Compound	Symmetry	Case	Theory	Remark	Result
a free-standing (011) film of 8 cation layers cut from polar orthorhombic (Pca21) HfO2	-	polar axis c, with 3 × (O added as a peroxide) on each face per 37 Å² cell	r2SCAN on r2SCAN+rVV10 geometries	not checked against measurements; includes the effect of the field from its faces' net charge; the bare film is only metastable	E_ads per O bound as peroxide (vs. bare film + O2, negative if favorable) 0.479 eV
the reactant complex of the gas-phase ligand exchange Ir(Me-amd)(CO)2 + SiH2Cl2 → IrCl(CO)2 + SiH2ClN(C(CH3)(NCH3))(CH3)	-	singlet; Me-amd: N,N'-dimethylacetamidinate	ωB97M-V//ωB97X-D3(BJ)	not checked against measurements	enthalpy change from the free reactants at 298 K -26.8 kJ mol⁻¹
reaction Al(N(CH3)2)(acac)* → Al(acac)* + N(CH3)2* on Al-terminated Ni2Al3(10-11)	-	acac: acetylacetonate	rev-vdW-DF2	this method missed its lab check	barrier height from the adsorbed reactant to the transition state 0.68 eV
NiSi	Pnma	H-O pair (interstitial H and O off-centre on a vacant Ni site), MnP type structure, 96-site supercell, 2.53 Å apart, sharing no host neighbours, H beside 1 Si and 2 Ni, O beside 3 Si	r²SCAN	-	distance of the oxygen atom from its nominal lattice position 1.12 Å
hexagonal lanthanum oxide	-	yttrium-for-lanthanum substitution next to an oxygen monovacancy, charge -1, spin 1/2, on the O site with 6 La at a mean 2.73 Å, about C1 symmetry	HSE06	this charge is never the stable one; the defect's images may have set the spin's place	total spin population on the La atoms 0.44 electrons; total spin population on the O atoms 0.48 electrons; total spin population on the Y atoms 0.08 electrons
Pd2Al3	P-3m1	D513 structure, in shear on (0001) along [-12-10], other stresses relaxed	RPBE	the indices depend on the axes' setting, which may be turned 180° about c from the usual one	true stress in shear at 16.9% strain 7.99 GPa; true stress in shear at 17.5% strain 7.98 GPa; true stress in shear at 17.9% strain 7.90 GPa; true stress in shear at 18.4% strain 7.44 GPa; true stress in shear at 19.2% strain 2.23 GPa; true stress in shear at 21% strain 1.89 GPa
bare W(110)	-	B atom (in B2H5; bonded to 4 H and B) of the adsorbed product of the step B2H6 → H* + B2H5* (B2H6 dissociates at its B-H bond), coverage 0.88 per nm²	RPBE ΔSCF on r2SCAN+rVV10 geometries	its lab check passed, but had no case like this; the product may have lower forms	EB(B 1s) (EF = 0, calibrated to one experimental line) 188.75 eV
the gas-phase dissociative electron attachment e⁻ + WCl4(NH2) → WCl4 + NH2⁻	-	-	CCSD(T)//ωB97X-D3(BJ)	not checked against measurements	thermodynamic energy threshold E_thr at 0 K 2.43 eV
one O atom on free-standing monolayer h-BN with a four-atom hole (one N and its three neighbours) whose 6 rim atoms are replaced by O	-	at the transition state for passing through	RPBE-D3(0) on r2SCAN+rVV10 geometries	the top is that of leaving the landing site, not of the opening itself; changing places with one of the sheet's atoms may be far easier	M_tot (spin) 2 μB
titanium-doped zinc blende Zn0.67Mg0.33O, 4.17% of cation sites, with vacancy compensation on 4.17% of cation sites	-	stress-free, one quasi-random Zn28Mg16Ti2O48 cell	r2SCAN+rVV10	-	ECN(Zn) 3.9; mean bond length at Zn sites 1.962 Å; ECN(Mg) 3.9; mean bond length at Mg sites 1.956 Å; ECN(Ti) 3.9; mean bond length at Ti sites 1.829 Å
the reaction Ru(acac)2(CO)2* → Ru(acac)2(CO)* + CO* on Ru(0001) precovered with 5.7 CO per nm²	-	1.59 nm² cell, acac: acetylacetonate	RPBE//rev-vdW-DF2	any barrier to entering the layer is left out	saddle-point energy with respect to the gaseous reactant 2.38 eV
Al(hfac)Cl2 adsorbed on Al/Cu-terminated η2-CuAl(001) (axes b < c < a)	-	hfac: hexafluoroacetylacetonate	RPBE//rev-vdW-DF2	the same calculation in rev-vdW-DF2 missed its lab check on binding energies	G_ads (harmonic), 10 Pa, 200 °C 0.38 eV; G_ads (harmonic), 10 Pa, 300 °C 0.69 eV; G_ads (harmonic), 10 Pa, 400 °C 0.99 eV
baddeleyite (zirconia)	-	aluminum-for-zirconium substitution next to a silicon-for-zirconium substitution, in its lowest form at each charge	DD-r2SCAN	not checked against measurements	Ω_rel for q = -1 with EF at the valence-band maximum -3.3 Å^3; relaxation volume for q = -1, EF at the CBM -3.6 Å^3; change in formation energy per unit tensile biaxial strain in the (001) plane for charge state -1 with the Fermi level at the valence band maximum 320 meV/%; formation energy change per unit tensile strain under [100] uniaxial stress, q = -1, EF at the valence band maximum 56 meV/%
silicon	-	sulfur at a substitutional site next to an interstitial nitrogen atom, charge 0, spin 1/2, about Cs symmetry, nucleus: S with 3 Si at 2.30 to 2.34 Å, part of the defect, 2.34 Å from the atom with the most spin	HSE06	the cell is far too small for this state; the isotropic part lacks core polarization	sulfur-33 hyperfine interaction principal value closest to zero 148 MHz; intermediate-magnitude principal value of the ³³S hyperfine tensor 149 MHz; largest-magnitude principal value of the ³³S hyperfine tensor 157 MHz
β-Si3N4	P63/m	C on N's site, 2c (on the threefold axis) N site, charge +1, C relaxed off the site, no free-carrier scattering, 1e20 defects/cm³	r2SCAN + T-matrix and Boltzmann transport	this method missed its lab check on dopants that give free carriers; the defect's scattering is probably a little low; this method makes the pure crystal's conductivity far too high	average phonon-defect scattering rate at 2 THz due to force-constant changes only 0.27 ns⁻¹; average phonon-defect scattering rate at 3 THz due to force-constant changes only 2.9 ns⁻¹; average phonon-defect scattering rate at 4 THz due to force-constant changes only 4.0 ns⁻¹; average phonon-defect scattering rate at 6 THz due to force-constant changes only 53 ns⁻¹; average phonon-defect scattering rate at 8 THz due to force-constant changes only 79 ns⁻¹; average phonon-defect scattering rate at 12 THz due to force-constant changes only 91 ns⁻¹
Si–O bond cleavage in Si(OSiH3)3-OSiH3 (a cluster model of SiO2) by H2F3⁻ in aqueous solution	-	3 further explicit waters, etchant at 1 mol/L, associative path	r2SCAN-D4/SMD//B3LYP-D4	this method missed its lab check	Gibbs energy change ΔG for forming the prereaction complex from the separated reactants at 25 °C 27.6 kJ mol⁻¹; first transition-state free energy referenced to the reactants at infinite separation (silicon–fluorine bond formation, 25 °C) 43.8 kJ mol⁻¹; ΔG of the first intermediate (adduct) vs. separated reactants at 25 °C 28.1 kJ mol⁻¹; Gibbs free energy of the second transition state (H transfer) relative to the separated reactants at 25 °C 42.7 kJ mol⁻¹; relative free energy at 25 °C of the adduct formed as the second intermediate, with the sum of the isolated reactants set to zero 41.0 kJ mol⁻¹; relative Gibbs energy of TS3 (Si-O scission, 25 °C, separated reactants = 0) 51.7 kJ mol⁻¹